DFT (r2SCAN) gives the orthorhombic MgAg5Al2 (1 0 1) surface (Immm, no. 71) a surface energy σ of 0.83 J/m².